DFT results

We ran r2SCAN+rVV10 on SiCl4 on the hydroxylated (111) surface of cubic bixbyite Y2O3, 3.1 bridging OH nm⁻² (intact molecule, surface coverage 0.52 nm^-2) (remark: at best metastable, as a reacted form is lower in r2SCAN+rVV10) and found that its shortest interfacial Cl-Y bond, adsorbate Cl to substrate Y is 2.82 Å, its shortest interfacial Si-O bond, adsorbate Si to substrate O is 1.63 Å, its shortest H-bond distance r(H···Cl), surface O-H donor is 2.12 Å and its largest change in Si–Cl bond distance upon adsorption is 0.342 Å.